Q: What does r2SCAN give for W2B3 in Imm2?
A: The shear modulus G is 242 GPa and the Young's modulus E is 587 GPa.

Q: What does r2SCAN+rVV10 give for Cu3GeTe4 in I-42m?
A: The computed band gap Eg is 0.0 eV.

Task: estimate the r2SCAN result for V6W5Ir in Immm.
Answer: V/N 14 Å³/atom

Q: What does r2SCAN give for Fe7Ir in Im-3m?
A: The magnetic moment is 2.5 μ_B/atom.

Q: What does r2SCAN+rVV10 give for rock-salt InTe (non-spin-polarized)?
A: The shear modulus G is 15.6 GPa and the Young's modulus E is 42.3 GPa.

Q: What does HSE06 give for PtSnS in P213?
A: The magnetic moment is 0.0 μ_B/atom.

Q: What does derived from AFQMC on cohesion (with the RPA's size correction) give for RbAlO2 in Fd-3m?
A: The correlation energy contribution to cohesion is 1.65 eV atom⁻¹.

Q: What does r2SCAN give for CuCd2AlSe4 in I-42m?
A: The magnetic moment is 0.0 μ_B/atom.